DFT results

DFT-r2SCAN gives an O atom (bonded to 2 In and 2 Zn; 3.55 Å from the defect) at interstitial H (charge -1; as H on metal; nearest metals Zn at 1.8 Å, In at 2.0 Å, Zn at 2.1 Å, Ga at 3.1 Å and Ga at 3.4 Å) in InGaZnO4 quenched into the amorphous state at 3 K ps⁻¹ (remark: such values missed their lab check; a learned potential made the glass; usually not the lowest form at this charge; includes a lasting rearrangement of the glass) a ¹⁷O C_Q of -1.54 MHz and an asymmetry ηQ of the quadrupole coupling tensor of 0.19.